orthorhombic BaMn₂Ge₄As₃ in No. 38
functional: DFT-r2SCAN
bulk modulus K: 52 GPa

tetragonal Ca₃Fe₂C₂H in No. 119
functional: DFT-r2SCAN
bulk modulus K: 55 GPa